Computed values

crystal & system & method & remark & result \\
\hline
α-cristobalite SiO2(101) with 4.9 NH2 per nm² & etch step (*O)3Si(NH2) + H2O(g) → (*O)2Si(NH2)(OH) + *OH (H2O breaking the Si-O back bond), 1.63 nm² cell & HSE06-D3(BJ)//r²SCAN+rVV10 with a ωB97M-V cluster correction & not checked against measurements; the surface is metastable, as it has a lower form & adsorption energy before reaction (negative if bound) -0.48 eV; reaction energy (from the separated reactants to the product) -0.02 eV \\
F/Ge(100)-(2×1) with F-Ge-Ge-F dimers & etch step (*Ge)2GeF2 + Br2(g) → (*Ge)GeBrF2 + *GeBr (Br2 breaking the Ge-Ge back bond; once the site has reacted with 1 F2), simulation box with 1.28 nm² in-plane area & r²SCAN+rVV10 & not checked against measurements & adsorption energy before reaction (negative if bound) -0.33 eV; reaction energy (from the separated reactants to the product) -1.34 eV; reaction energy (from the separated reactants to the product, at the best site found) -1.80 eV \\
H-covered Si(001)-2×1 with unrebonded SB steps & reaction SnH4(g) + H* → SnH3* + H2(g) (exchange with a surface group; the molecule's Sn atom gives one of its own H atoms to the leaving group, and takes the surface's) at a surface Si atom at a step's edge, 4.73 nm² cell & ωB97M-V//r²SCAN+rVV10 with a CCSD(T) cluster correction & not checked against measurements & adsorption energy before reaction (negative if bound) -0.31 eV; reaction energy (from the separated reactants to the separated products) -0.38 eV; reaction energy (from the separated reactants to the adsorbed products, before desorption) -0.46 eV; desorption energy of the gaseous product 0.08 eV \\